Simulation summary

At the r2SCAN+rVV10 level, α-quartz SiO₂(0001) (9.7 geminal silanols per nm²) with adsorbed TaF₅ (coverage 0.70 per nm², intact) shows an energy cost of deforming the surface to its adsorbed geometry of 0.44 eV, a distortion energy of the adsorbate, E_dist,ads of 0.43 eV, an interaction energy (E_int) of the distorted fragments, adsorbate and surface of -2.12 eV, a nonlocal correlation contribution to the adsorption energy (dispersion) of -0.26 eV, a change in zero-point energy upon adsorption of 0.02 eV and a maximum harmonic frequency of the adsorbate of 739 cm-1.